First-principles data

Si(100)-(2×1), with one OH and one H on each dimer, and every OH on the same side of the row, recoil ejection of Si(OH) from the surface, individual trajectory after a 8.674 eV surface-normal kick toward the vacuum on Si(OH) as a whole, linked to the slab by 3 Si–Si bonds, its Si located 2.04 Å below the uppermost atom, 1.18 nm² cell at 0 K / r2SCAN molecular dynamics / change in potential energy ΔU at t = 101.46 fs 6.67 eV / change in potential energy ΔU at t = 127.64 fs 7.02 eV